{"formula": "rhombohedral Mg2CdZnO4", "sg": "R-3m, #166", "case": "at 10 GPa", "xc": "PET-OMat-S (machine-learned potential)", "average lattice thermal conductivity at room temperature [W/m·K]": 9.353, "lattice thermal conductivity κ⊥ (normal to c) at room temperature [W/m·K]": 10.92, "c-axis phonon thermal conductivity κph at room temperature [W/m·K]": 6.222, "average κL at room temperature (isotopically pure) [W/m·K]": 9.620}